DFT results

γ-InSe (R3m) with Cd on 6.25% of the In sites (1.1×10²¹ cm⁻³), bulk layered crystal, periodic array of neutral dopants, site beside 3 Se and 1 In (in its layer's lower half, along z), at the undoped r2SCAN+rVV10 lattice, a competing form, moved to the site beside 3 Se and 1 In (in its layer's upper half, along z), site symmetry 3m by r2SCAN+rVV10 (remark: not checked against measurements) -> energy relative to the preferred configuration with 3m site symmetry 0.01 eV, average bond length around Cd 2.669 Å, shortest nearest-neighbour bond length at the cadmium atom 2.637 Å, longest bond distance from Cd to its first coordination shell 2.765 Å, displacement Δr of Cd relative to the host lattice site 0.04 Å